DFT results

Q: What does N12 give for the (100) surface of BaAuZnGa2 in I-4m2 (9.2 Å film) (remark: doubtful: it includes the strain energy of another functional's geometry)?
A: The surface formation energy is 0.74 J/m2.

Q: What does MS-B86bl give for Ag$_3$Au$_2$(010) in Immm (8.2 Å film) (remark: doubtful: it includes the strain energy of another functional's geometry)?
A: The surface formation energy is 0.95 J/m2.

Task: estimate the MS1 result for TaTi$_2$Si$_2$(101) in P4/mbm (9.0 Å film) (remark: doubtful: it includes the strain energy of another functional's geometry).
Answer: surface formation energy 2.61 J/m2

Q: What does r²SCAN give for Nb$_5$Ta$_6$(100) in C2/m (11.7 Å film)?
A: The surface formation energy is 2.67 J/m2.

Q: What does PBEsol give for PbLaSbO$_6$(11-20) in P312 (10.9 Å film)?
A: The surface formation energy is 1.08 J/m2.

Q: What does HISS give for Sr$_5$Si$_4$(010) in C2/m (4.8 Å film) (remark: doubtful: it includes the strain energy of another functional's geometry)?
A: The surface formation energy is 0.67 J/m2.

Q: What does LDA give for Al$_3$ZnY$_4$(110) in P4/mmm (10.0 Å film) (remark: doubtful: it includes the strain energy of another functional's geometry)?
A: The surface formation energy is 1.39 J/m2.

Q: What does PBEsol give for AlB2-type USi$_2$(11-20) (4.0 Å film)?
A: The surface formation energy is 1.58 J/m2.